| Formula | Case | Functional | Remark | ΔE_ads for the molecularly adsorbed state (negative = stable) [eV] |
|---|---|---|---|---|
| amorphous SiO2 surface with an OH density of 4.1 nm⁻² | Mo(C6H6)2 adsorbed on a full inhibitor layer of bis(dimethylamino)dimethylsilane (bound by SiMe2(NMe2)2 + H* → SiC4H12N* + C2H7N; 2.1 per nm²), less one molecule per cell,, 1.45 nm² cell | rev-vdW-DF2//r2SCAN+rVV10 | not checked against measurements; a structure isn't fully relaxed; one patch of a glass that a learned potential made; the reference layer relaxed to a lower form; the slab has a lower form | -0.65 |
| a-Si3N4 with an areal density of 4.3 per nm² for NH2 and 4.3 per nm² for NH | MoO2Cl2 adsorbed on a full inhibitor layer of pinacolborane (bound by HBpin + H* → BC6H12O2* + H2; 1.7 per nm²), 1.16 nm² cell | r2SCAN+rVV10 | not checked against measurements; one patch of a glass that a learned potential made; the slab has a lower form | -0.91 |
| Ru (0001), bare | tetrakis(ethylmethylamido)hafnium adsorbed on a full inhibitor layer of trimethoxy(propyl)silane (bound by Si(nPr)(OMe)3 → SiC6H15O3* + ½ H2; 1.9 per nm²), less one molecule per cell,, 1.57 nm² cell | r2SCAN+rVV10 | not checked against measurements; the inhibitors move aside, over an unknown barrier | -2.30 |
| W (110), bare | bis(ethylbenzene)molybdenum adsorbed on a full inhibitor layer of bis(dimethylamino)dimethylsilane (bound by SiMe2(NMe2)2 → SiC4H12N* + C2H6N*; 1.3 per nm²), 1.48 nm² cell | rev-vdW-DF2//r2SCAN+rVV10 | not checked against measurements; a structure isn't fully relaxed | -0.68 |